Calculated properties

Within r2SCAN, tetragonal ScNiAlN (100) [P4/nmm] (5.0 Å thick layer) is found to have a mean nearest-neighbour distance of 2.050 angstrom, a slab thickness between the outermost nuclei of 3.966 angstrom and a minimum interatomic distance of 1.851 angstrom. Within r2SCAN, a neutral Au-on-Sn antisite defect (next to 2 Sn) in triclinic Sr3AuSn3 [P-1] (28-atom host supercell) is found to have a density of states N(E) averaged over approximately E_F ± 0.4 eV of 0.385 states/eV per atom. orthorhombic ScGaAl (001) [Pnma] (7.9 Å thick layer) was studied in LDA (remark: doubtful: it includes the strain energy of another functional's geometry), where its specific surface energy equals 1.54 J/m². Within PBEsol, monoclinic SrRhBi (010) [P2_1/m] (4.5 Å thick layer) is found to have a specific surface energy of 0.83 J/m².